Simulation summary

amorphous HfO2 with 6.7 OH groups/nm², surface O atom (bonded to Hf, and to Nb of the adsorbate; accepting an H bond from O; level with the adsorbate-free surface's top heavy atom) beside intact adsorbed NbCl5, adsorbate coverage of 0.84 per nm²; PBEsol ΔSCF on r2SCAN+rVV10 geometries (remark: its lab check passed, but had no case like this; one small patch, and a learned potential made the glass; a bond of the surface opens); EB(O 1s) (adsorbate-free surface E_vac = 0, calibrated to one experimental line): 535.14 eV; O 1s relative binding energy (substrate line set to zero): 0.63 eV